First-principles data

| Crystal | Case | Theory | Remark | Result |
|---|---|---|---|---|
| CH3CHOH on Cl-precovered Mo(110) (8.9 Cl/nm²) | 1.12 nm² of surface per periodic cell | RPBE//rev-vdW-DF2 | the same calculation in rev-vdW-DF2 missed its lab check on clean surfaces; the layer rearranges into a higher form than its reference, and a lower one may exist; an adsorbed state may be short-lived | formation energy referenced to gas-phase CH4, H2O and H2 4.59 eV; ΔΔE_ads vs. clean surface (positive = weaker binding) 2.45 eV |
| CHCHC(CC)CC on Al/Ru-terminated RuAl(110) | - | rev-vdW-DF2 | this method missed its lab check | ΔEf [CH4(g)/H2(g) reference] 9.48 eV |
| interstitial O near the interface of SiO2 on 4H-SiC(11-20) | 1.7 Å into the 4H-SiC from interface 2, bonded to 3 Si at charge +2, bonded to 1 C + 1 Si at charge -2, Fermi level at the VBM of 4H-SiC, against O2 molecules | r²SCAN | one site in one model; includes a wider rearrangement of the stack; the defect moves or rebonds away from this site; not checked against measurements | formation energy of the +1 charge state -1.64 eV |
| CH2OH adspecies on the Al termination of NiAl(100) | - | r²SCAN+rVV10//rev-vdW-DF2 | the same calculation in rev-vdW-DF2 missed its lab check | formation energy referenced to gas-phase CH4, H2O and H2 -0.02 eV |